r²SCAN shifted to the HSE06 gap gives GaAlO3 in Pna21 a n (E ∥ a, λ = 589 nm) of 1.82, a n (E ∥ b, λ = 589 nm) of 1.82 and a refractive index n in the crystallographic c direction at λ = 589 nm of 1.80.
DFT (r2SCAN) predicts that Mg$_{2}$Zn$_{3}$Ga$_{2}$ in C2/m has an imaginary part of the interband dielectric function at 0.5 eV of 59, an imaginary part of the interband dielectric function at 0.75 eV of 45, an imaginary part of the interband dielectric function at 1 eV of 46, an imaginary part of the interband dielectric function at 1.25 eV of 52, an imaginary part of the interband dielectric function at 1.5 eV of 39 and an imaginary part of the interband dielectric function at 2 eV of 27.
DFT (r2SCAN) gives Sc$_{4}$RhPd$_{5}$ in C2/m an electric field gradient V$_{zz}$ at Rh of -12.0 ×10²¹ V/m² and a Rh-site field-gradient asymmetry parameter of 0.96.
hybrid DFT (HSE06) predicts that La$_{2}$CuCoO$_{6}$ in P2$_{1}$/c has a theoretical minimum vertical gap between the valence and conduction bands of 2.10 eV.
r²SCAN+rVV10 predicts that KAs in P2$_{1}$2$_{1}$2$_{1}$ has a m$_{e}$*[100] of 0.27 m_0, a conduction-band effective mass along c of 0.71 m_0 and an electron effective mass along b of 1.5 m_0.
r²SCAN shifted to the HSE06 gap predicts that BaAlOsO$_{6}$ in P312 has a long-wavelength refractive index of 2.21, a high-frequency dielectric constant of 4.89, a refractive index at a wavelength of 589 nm of 2.49, a zero-frequency electronic birefringence Δn(0) of 0.069, a Δn at 589 nm of 0.189 and a direct optical absorption onset E$_{onset}$ at 1 μm⁻¹ of 1.91 eV.
r²SCAN+U predicts that Ni$_{2}$HfGeO$_{6}$ in R3 has a shortest Ge–O bond length of 1.86 Å, a shortest Hf–O bond length of 2.02 Å and a shortest Ni–O bond length of 2.03 Å.
GW (G₀W₀@r²SCAN) gives Ba$_{5}$Sb$_{2}$O$_{2}$ in P4/mmm a theoretical minimum vertical gap between the valence and conduction bands of 1.26 eV, a quasiparticle renormalization factor Z at the VBM of 0.76, a Z$_{CBM}$ of 0.77, a theoretical E$_{gap}$ with SO coupling of 1.09 eV and a theoretical minimum vertical band gap in the presence of SOC of 1.09 eV.